Compound	Case	Theory	Remark	Result
rutile TiO2 with 2 Y_Ti and 1 V_O per 8-f.u. cell	lowest arrangement found, (101) film clamped to the lattice of IrO2, space group P1, the ideal rutile cell's axes, single domain at 0 K and fixed strain	r2SCAN+rVV10 with PBEsol's Born charges and ε∞	this method missed its lab check; the rutile cell is partly reconstructed; the cell is polar, so this may be a frozen ferroelectric's response; undoped rutile TiO2 comes out much too soft	smallest eigenvalue of the static dielectric tensor 20.1; intermediate principal component of the diagonalized static dielectric tensor 34.6; static dielectric constant ε_s (largest principal component) 64.3
SrTiO3 (perovskite)	(110) film clamped to the lattice of LaNiO3, space group Imma, pseudocubic axes a ≤ b, single domain at 0 K and fixed strain	DFT-LDA	the same calculation in r2SCAN+rVV10 missed its lab check; functionals disagree over twofold along one direction; functionals disagree on whether it's polar; omits the quantum motion that keeps real SrTiO3 non-polar	smallest eigenvalue of the static dielectric tensor 83.3; intermediate principal component of the diagonalized static dielectric tensor 434; static dielectric constant ε_s (largest principal component) 482
rutile-structured TiO2 with Ti-site co-substitution of 2 Al and 2 Ta per 8-f.u. supercell	lowest arrangement found, stress-free, space group Imma, the ideal rutile cell's axes a ≤ b, single domain at 0 K and fixed strain	DFT-LDA	the same calculation in r2SCAN+rVV10 missed its lab check; undoped rutile TiO2 comes out much too soft	smallest eigenvalue of the static dielectric tensor 31.2; intermediate principal component of the diagonalized static dielectric tensor 76.0; static dielectric constant ε_s (largest principal component) 92.4
perovskite (SrTiO3)_8 containing 2 substitutional Ba at Sr positions	one quasi-random cell, stress-free, space group Cm, pseudocubic axes a ≤ b ≤ c, single domain at 0 K and fixed strain	GGA-PBEsol	the same calculation in r2SCAN+rVV10 missed its lab check; the cell is polar, so this may be a frozen ferroelectric's response; omits the quantum motion that keeps real SrTiO3 non-polar	smallest eigenvalue of the static dielectric tensor 91.7; intermediate principal component of the diagonalized static dielectric tensor 175; static dielectric constant ε_s (largest principal component) 443
rutile TiO2 with 1 Ti replaced by Hf in a supercell of 8 formula units	(110) film clamped to the lattice of MoO2, space group Cm, the ideal rutile cell's axes a ≤ b, single domain at 0 K and fixed strain	GGA-PBEsol	the same calculation in r2SCAN+rVV10 missed its lab check; for one orientation of the dopants; the cell is polar, so this may be a frozen ferroelectric's response; undoped rutile TiO2 comes out much too soft	smallest eigenvalue of the static dielectric tensor 31.4; intermediate principal component of the diagonalized static dielectric tensor 82.7; static dielectric constant ε_s (largest principal component) 90.4
perovskite SrSnO3	(001) film at 0% biaxial strain, space group Pnma, pseudocubic axes a ≤ b, single domain at 0 K and fixed strain	r2SCAN+rVV10 with PBEsol's Born charges and ε∞	not checked against measurements	smallest eigenvalue of the static dielectric tensor 14.7; intermediate principal component of the diagonalized static dielectric tensor 16.4; static dielectric constant ε_s (largest principal component) 17.1
rutile TiO2 with 1 Ti replaced by La and 1 O by F in a supercell of 8 formula units	lowest arrangement found, stress-free, space group P1, the ideal rutile cell's axes a ≤ b, single domain at 0 K and fixed strain	GGA-PBEsol	the same calculation in r2SCAN+rVV10 missed its lab check; the rutile cell is partly reconstructed; the cell is polar, so this may be a frozen ferroelectric's response; undoped rutile TiO2 comes out much too soft	smallest eigenvalue of the static dielectric tensor 14.4; intermediate principal component of the diagonalized static dielectric tensor 48.2; static dielectric constant ε_s (largest principal component) 52.9
SrTiO3 (perovskite)	(001) film clamped to the lattice of SrNbO3, space group Ima2, pseudocubic axes a ≤ b, single domain at 0 K and fixed strain	r2SCAN+rVV10 with PBEsol's Born charges and ε∞	this method missed its lab check; the cell is polar, so this may be a frozen ferroelectric's response; omits the quantum motion that keeps real SrTiO3 non-polar	smallest eigenvalue of the static dielectric tensor 29.1; intermediate principal component of the diagonalized static dielectric tensor 59.0; static dielectric constant ε_s (largest principal component) 61.4
(Al, H) co-doped rutile TiO2 (1 Ti-site Al and 1 interstitial H in 8 f.u.)	lowest arrangement found, (110) film clamped to the lattice of IrO2, space group P1, the ideal rutile cell's axes a ≤ b, single domain at 0 K and fixed strain	r2SCAN+rVV10 with PBEsol's Born charges and ε∞	this method missed its lab check; the cell is polar, so this may be a frozen ferroelectric's response; undoped rutile TiO2 comes out much too soft	smallest eigenvalue of the static dielectric tensor 45.2; intermediate principal component of the diagonalized static dielectric tensor 77.0; static dielectric constant ε_s (largest principal component) 92.7
rutile TiO2 with 1 Ti replaced by Ca and 2 O by F in a supercell of 16 formula units	lowest arrangement found, stress-free, space group P1, the ideal rutile cell's axes a ≤ b, single domain at 0 K and fixed strain	r2SCAN+rVV10 with PBEsol's Born charges and ε∞	this method missed its lab check; the rutile cell can't hold a distortion that may lower it; the cell is polar, so this may be a frozen ferroelectric's response; undoped rutile TiO2 comes out much too soft	smallest eigenvalue of the static dielectric tensor 75.0; intermediate principal component of the diagonalized static dielectric tensor 270; static dielectric constant ε_s (largest principal component) 342
rutile TiO2 with 2 Al_Ti and 1 V_O per 8-f.u. cell	lowest arrangement found, (101) film strained 50% of the way to the lattice of MoO2, space group P1, the ideal rutile cell's axes, single domain at 0 K and fixed strain	DFT-LDA	the same calculation in r2SCAN+rVV10 missed its lab check; undoped rutile TiO2 comes out much too soft	smallest eigenvalue of the static dielectric tensor 25.1; intermediate principal component of the diagonalized static dielectric tensor 30.8; static dielectric constant ε_s (largest principal component) 80.8
8-formula-unit perovskite SrTiO3 cell containing 1 W in place of Ti and 1 vacant Sr site	lowest arrangement found, stress-free, space group R3, pseudocubic axes a ≤ b ≤ c, single domain at 0 K and fixed strain	DFT-LDA	the same calculation in r2SCAN+rVV10 missed its lab check; the cell is polar, so this may be a frozen ferroelectric's response; omits the quantum motion that keeps real SrTiO3 non-polar	smallest eigenvalue of the static dielectric tensor 96.0; intermediate principal component of the diagonalized static dielectric tensor 123; static dielectric constant ε_s (largest principal component) 123
rutile TiO2 with 3 substitutional Ga_Ti and 1 interstitial Ga in 16 formula units	lowest arrangement found, stress-free, space group P1, the ideal rutile cell's axes a ≤ b, single domain at 0 K and fixed strain	r2SCAN+rVV10 with PBEsol's Born charges and ε∞	this method missed its lab check; the rutile cell can't hold a distortion that may lower it; undoped rutile TiO2 comes out much too soft	smallest eigenvalue of the static dielectric tensor 37.1; intermediate principal component of the diagonalized static dielectric tensor 47.5; static dielectric constant ε_s (largest principal component) 52.9
rutile-structured TiO2 with Ti-site co-substitution of 1 B and 1 Ta per 8-f.u. supercell	lowest arrangement found, stress-free, space group P1, the ideal rutile cell's axes a ≤ b, single domain at 0 K and fixed strain	DFT-LDA	the same calculation in r2SCAN+rVV10 missed its lab check; the cell is polar, so this may be a frozen ferroelectric's response; undoped rutile TiO2 comes out much too soft	smallest eigenvalue of the static dielectric tensor 58.0; intermediate principal component of the diagonalized static dielectric tensor 67.5; static dielectric constant ε_s (largest principal component) 156
a (110) superlattice of rutile TiO2 and SnO2	2 and 2 cation planes in turn, stress-free, space group P-1, the ideal rutile cell's axes a ≤ b, single domain at 0 K and fixed strain	GGA-PBEsol	the same calculation in r2SCAN+rVV10 missed its lab check; undoped rutile TiO2 comes out much too soft	smallest eigenvalue of the static dielectric tensor 18.6; intermediate principal component of the diagonalized static dielectric tensor 24.7; static dielectric constant ε_s (largest principal component) 89.0
rutile TiO2 with 2 Sc_Ti and 1 V_O per 8-f.u. cell	lowest arrangement found, (110) film clamped to the lattice of MoO2, space group Cm, the ideal rutile cell's axes a ≤ b, single domain at 0 K and fixed strain	DFT-LDA	the same calculation in r2SCAN+rVV10 missed its lab check; for one orientation of the dopants; undoped rutile TiO2 comes out much too soft	smallest eigenvalue of the static dielectric tensor 10.7; intermediate principal component of the diagonalized static dielectric tensor 24.6; static dielectric constant ε_s (largest principal component) 51.4
perovskite (SrTiO3)_4 containing 3 substitutional Ba at Sr positions	lowest arrangement found, (111) film at -2% biaxial strain, space group Pm, pseudocubic axes a ≤ b ≤ c, single domain at 0 K and fixed strain	DFT-LDA	the same calculation in r2SCAN+rVV10 missed its lab check; functionals disagree over twofold along one direction; functionals disagree on how polar it is; for one orientation of the dopants; the cell is polar, so this may be a frozen ferroelectric's response; omits the quantum motion that keeps real SrTiO3 non-polar	smallest eigenvalue of the static dielectric tensor 246; intermediate principal component of the diagonalized static dielectric tensor 264; static dielectric constant ε_s (largest principal component) 340
superlattice of alternating rutile TiO2 and SiO2 layers in the (100) orientation	7 and 1 cation planes in turn, stress-free, space group P2/m, the ideal rutile cell's axes, single domain at 0 K and fixed strain	r2SCAN+rVV10 with PBEsol's Born charges and ε∞	this method missed its lab check; undoped rutile TiO2 comes out much too soft	smallest eigenvalue of the static dielectric tensor 64.1; intermediate principal component of the diagonalized static dielectric tensor 103; static dielectric constant ε_s (largest principal component) 199
rutile TiO2 with 2 Y for Ti and 1 Mo for Ti in 8 formula units	lowest arrangement found, stress-free, space group Imm2, the ideal rutile cell's axes a ≤ b, single domain at 0 K and fixed strain	DFT-LDA	the same calculation in r2SCAN+rVV10 missed its lab check; the cell is polar, so this may be a frozen ferroelectric's response; undoped rutile TiO2 comes out much too soft	smallest eigenvalue of the static dielectric tensor 18.3; intermediate principal component of the diagonalized static dielectric tensor 39.0; static dielectric constant ε_s (largest principal component) 58.5
perovskite (SrTiO3)_4 containing 1 substitutional Ba at Sr positions	(110) film at -2% biaxial strain, space group Pmm2, pseudocubic axes a ≤ b, single domain at 0 K and fixed strain	DFT-LDA	the same calculation in r2SCAN+rVV10 missed its lab check; functionals disagree over twofold along one direction; functionals disagree on how polar it is; for one orientation of the dopants; the cell is polar, so this may be a frozen ferroelectric's response; omits the quantum motion that keeps real SrTiO3 non-polar	smallest eigenvalue of the static dielectric tensor 109; intermediate principal component of the diagonalized static dielectric tensor 419; static dielectric constant ε_s (largest principal component) 464
rutile TiO2 with 2 Al_Ti and 1 V_O per 8-f.u. cell	lowest arrangement found, (101) film strained 50% of the way to the lattice of SnO2, space group P1, the ideal rutile cell's axes, single domain at 0 K and fixed strain	GGA-PBEsol	the same calculation in r2SCAN+rVV10 missed its lab check; the cell is polar, so this may be a frozen ferroelectric's response; undoped rutile TiO2 comes out much too soft	smallest eigenvalue of the static dielectric tensor 21.7; intermediate principal component of the diagonalized static dielectric tensor 35.0; static dielectric constant ε_s (largest principal component) 107
rutile-structured TiO2 with Ti-site co-substitution of 1 Mg and 2 Sb per 8-f.u. supercell	lowest arrangement found, stress-free, space group Imm2, the ideal rutile cell's axes a ≤ b, single domain at 0 K and fixed strain	GGA-PBEsol	the same calculation in r2SCAN+rVV10 missed its lab check; a very soft mode makes the permittivity uncertain along one axis; functionals disagree over twofold along one direction; the cell is polar, so this may be a frozen ferroelectric's response; its symmetry isn't settled; undoped rutile TiO2 comes out much too soft	smallest eigenvalue of the static dielectric tensor 34.3; intermediate principal component of the diagonalized static dielectric tensor 82.0; lower bound on the highest principal static permittivity 760
rutile TiO2 with 1 Ti replaced by Mg and 2 O by F in a supercell of 8 formula units	lowest arrangement found, stress-free, space group C2/m, the ideal rutile cell's axes a ≤ b, single domain at 0 K and fixed strain	GGA-PBEsol	the same calculation in r2SCAN+rVV10 missed its lab check; a very soft mode makes the permittivity uncertain along one axis; functionals disagree over twofold along one direction; undoped rutile TiO2 comes out much too soft	smallest eigenvalue of the static dielectric tensor 46.4; intermediate principal component of the diagonalized static dielectric tensor 127; static dielectric constant ε_s (largest principal component) 493
rutile TiO2 with 4 Sc for Ti and 4 Sb for Ti in 8 formula units	lowest arrangement found, stress-free, space group Cmmm, the ideal rutile cell's axes a ≤ b, single domain at 0 K and fixed strain	DFT-LDA	the same calculation in r2SCAN+rVV10 missed its lab check; undoped rutile TiO2 comes out much too soft	smallest eigenvalue of the static dielectric tensor 13.4; intermediate principal component of the diagonalized static dielectric tensor 14.5; static dielectric constant ε_s (largest principal component) 15.1
rutile TiO2 with 2 Y_Ti and 1 V_O per 8-f.u. cell	lowest arrangement found, stress-free, space group Imm2, the ideal rutile cell's axes a ≤ b, single domain at 0 K and fixed strain	r2SCAN+rVV10 with PBEsol's Born charges and ε∞	this method missed its lab check; undoped rutile TiO2 comes out much too soft	smallest eigenvalue of the static dielectric tensor 13.6; intermediate principal component of the diagonalized static dielectric tensor 44.5; static dielectric constant ε_s (largest principal component) 45.1
rutile TiO2 with 1 Ga for Ti and 1 interstitial H in 16 formula units	lowest arrangement found, stress-free, space group P1, the ideal rutile cell's axes a ≤ b, single domain at 0 K and fixed strain	GGA-PBEsol	the same calculation in r2SCAN+rVV10 missed its lab check; the rutile cell can't hold a distortion that may lower it; a very soft mode makes the permittivity uncertain along one axis; functionals disagree over twofold along one direction; the cell is polar, so this may be a frozen ferroelectric's response; undoped rutile TiO2 comes out much too soft	smallest eigenvalue of the static dielectric tensor 160; intermediate principal component of the diagonalized static dielectric tensor 224; static dielectric constant ε_s (largest principal component) 690
(Ba, H) co-doped rutile TiO2 (1 Ti-site Ba and 2 interstitial H in 16 f.u.)	lowest arrangement found, stress-free, space group P1, the ideal rutile cell's axes a ≤ b, single domain at 0 K and fixed strain	DFT-LDA	the same calculation in r2SCAN+rVV10 missed its lab check; the rutile cell is partly reconstructed; the rutile cell can't hold a distortion that may lower it; the cell is polar, so this may be a frozen ferroelectric's response; undoped rutile TiO2 comes out much too soft	smallest eigenvalue of the static dielectric tensor 54.1; intermediate principal component of the diagonalized static dielectric tensor 114; static dielectric constant ε_s (largest principal component) 211
Be-doped rock-salt MgO (4 Be replacing Mg in 16 formula units)	one quasi-random cell, (111) film at 0% biaxial strain, space group P1, pseudocubic axes a ≤ b ≤ c, single domain at 0 K and fixed strain	DFT-LDA	the same calculation in r2SCAN+rVV10 missed its lab check; for one orientation of the dopants; r2SCAN+rVV10 misses the rise in permittivity seen in real (Be,Mg)O films	smallest eigenvalue of the static dielectric tensor 8.73; intermediate principal component of the diagonalized static dielectric tensor 9.04; static dielectric constant ε_s (largest principal component) 11.6
RP Sr5Ti4O13	(001) film at +2% biaxial strain, space group Cmc21, the ideal Ruddlesden-Popper cell's axes a ≤ b, single domain at 0 K and fixed strain	GGA-PBEsol	the same calculation in r2SCAN+rVV10 missed its lab check; the cell is polar, so this may be a frozen ferroelectric's response	smallest eigenvalue of the static dielectric tensor 36.3; intermediate principal component of the diagonalized static dielectric tensor 57.5; static dielectric constant ε_s (largest principal component) 94.3
RP-phase Sr3Ti2O7 with 2 Hf_Ti per 2 f.u.	lowest arrangement found, stress-free, space group Cc, the ideal Ruddlesden-Popper cell's axes a ≤ b, single domain at 0 K and fixed strain	DFT-LDA	the same calculation in r2SCAN+rVV10 missed its lab check; the cell is polar, so this may be a frozen ferroelectric's response	smallest eigenvalue of the static dielectric tensor 19.3; intermediate principal component of the diagonalized static dielectric tensor 60.6; static dielectric constant ε_s (largest principal component) 63.9
rutile-structured TiO2 with Ti-site co-substitution of 1 Sc and 1 Ta per 8-f.u. supercell	lowest arrangement found, stress-free, space group Cm, the ideal rutile cell's axes a ≤ b, single domain at 0 K and fixed strain	r2SCAN+rVV10 with PBEsol's Born charges and ε∞	this method missed its lab check; a very soft mode makes the permittivity uncertain along one axis; functionals give different space groups; the cell is polar, so this may be a frozen ferroelectric's response; undoped rutile TiO2 comes out much too soft	smallest eigenvalue of the static dielectric tensor 118; intermediate principal component of the diagonalized static dielectric tensor 150; static dielectric constant ε_s (largest principal component) 920
rutile TiO2 with 2 Al for Ti and 1 O vacancy in 16 formula units	lowest arrangement found, (110) film strained 50% of the way to the lattice of MoO2, space group Cm, the ideal rutile cell's axes a ≤ b, single domain at 0 K and fixed strain	DFT-LDA	the same calculation in r2SCAN+rVV10 missed its lab check; the rutile cell can't hold a distortion that may lower it; for one orientation of the dopants; the cell is polar, so this may be a frozen ferroelectric's response; undoped rutile TiO2 comes out much too soft	smallest eigenvalue of the static dielectric tensor 53.8; intermediate principal component of the diagonalized static dielectric tensor 135; static dielectric constant ε_s (largest principal component) 209